First-principles data

[r²SCAN ΔSCF] amorphous InGaZnO4, O atom (neighbours Ga at 1.84 Å (which has 5 O), Ga at 1.85 Å (4 O), Zn at 1.91 Å (4 O)), defect-free, quenched sample 7 (remark: not checked against measurements; a learned potential made the glass): O 1s BE shift vs. mean O BE of the defect-free film = 0.66 eV
[r²SCAN+rVV10] free-standing HfO2(111) (rhombohedral R3 parent phase, thickness of 5 cation layers), indexed on a 5.1 × 5.1 × 5.1 Å cell, at +1.5% biaxial strain, bare, faces named by its polarization as cut (remark: not checked against measurements; the film left that phase as it relaxed, and what it became depends on the search): surface excess energy per unit area, averaged over both sides and referenced to the equally strained crystal = 1.238 J m⁻², energy above the unstrained bulk P21/c phase = 557.1 meV per cation, E_vac(P+ face) − E_vac(P− face) = -2.10 eV
[ωB97M-V//r²SCAN+rVV10] methylated amorphous SiO2 (a model of SiOCH), with 2.8 Si-CH3 and 1.4 OH per nm², reaction O-H* + Ru(EtCp)(dmpd) → O-Ru(EtCp)* + Hdmpd (Ru(EtCp)(dmpd) = (2,4-dimethylpentadienyl)(ethylcyclopentadienyl)ruthenium) at a full inhibitor layer of (dimethylamino)trimethylsilane (bound by SiMe3(NMe2) + H* → SiC3H9* + C2H7N; 0.7 per nm²), 1.45 nm² cell (remark: not checked against measurements; one patch of a glass that a learned potential made; the slab may have a lower form; the top may be a constrained point on the way into the layer): energy of the transition state with respect to the separated reactants = 1.02 eV, ΔE_TS, inhibited minus uninhibited surface, each at its best site = 0.59 eV
[rev-vdW-DF2//r²SCAN+rVV10] clean Mo(110) surface after uptake of 1.2 Cl atoms/nm², reaction Cl(g) → Cl(surface), simulation cell with a 0.84 nm² cross-section parallel to the surface (remark: r2SCAN+rVV10 missed its lab check): average ΔE of reaction over the coverage range from zero to the present coverage = -4.43 eV
[PBEsol Born charges] Si(100)-(2×1) with the dangling bond of each dimer atom saturated by H, cell's unreacted Si-H bonds (7, held in place) around the step Si-H* + AlMe3 → Si-AlMe2* + CH4, cell covering 1.2 square nanometres (remark: not checked against measurements; rough, from few k-points): sum of the infrared intensities of their stretching vibrations before the step, for light polarized along the surface normal = 95 km/mol
[r²SCAN+rVV10//rev-vdW-DF2] the reaction cyclo[CCH(O)CH2CH2CCHCH2CH]* → CCHCH2CHCCH2CH2CHO* on Ru(0001) (remark: the same calculation in rev-vdW-DF2 missed its lab check): activation barrier relative to the adsorbed reactant = 0.42 eV
[rev-vdW-DF2//r²SCAN+rVV10] Ga(NEt2)3 adsorbed on hydroxylated α-Al2O3(0001), with 15.3 bridging OH per nm², non-dissociative adsorption, θ = 0.73 nm⁻² (remark: not checked against measurements; counts from the monomer, though the vapour can be largely dimers; a bond of the surface opens): adsorption energy (negative if bound) = -1.08 eV
[r²SCAN+rVV10] amorphous SiN:H containing 20 at.% hydrogen (modeled as Si44N62H26), reaction Si-N + HF → Si-F + H-N of one molecule with one Si-N bond, in the activated complex formed at one typical 1.76 Å bond, where the attacked Si has 4 N ligands and the departing N binds 3 Si at 120° and 122° to that bond (remark: the glass is a bond-switching model; the highest of 2 saddles; the attacked bond doesn't fully break; a higher saddle may lie on the way): d(Si–N) between the attacked and leaving atoms = 1.88 Å, d(Si–F) between the attacked atom and the F from the molecule = 2.31 Å, d(F_molecule–H_transferred) = 1.66 Å, interatomic distance between the departing N and the migrating H = 1.06 Å